First-principles data

CN₄Ni₂Zr (space group Pmm2, orthorhombic); r2SCAN+rVV10; density 3.75 g/cm^3; formation energy with respect to competing phases 180 meV atom⁻¹; cohesive energy E_c 5.75 eV per atom; density of states at the Fermi level 0.33 per eV per atom
CoPt₂Te₄ (cobalt platinum telluride) (space group Fd3̄m, cubic); r2SCAN+rVV10; density 9.70 g/cm^3; formation energy with respect to competing phases 119 meV atom⁻¹; cohesive energy E_c 4.14 eV per atom; density of states at the Fermi level 0.41 per eV per atom